Ba4Sr3CaBi4 intermetallic [I-42m] by PET-OMat-S (machine-learned potential) (remark: doubtful: the cell and its end members may not have kept one structure) => energy of mixing from BaCaBi and BaSrBi in the P4/nmm structure 2.703 meV/atom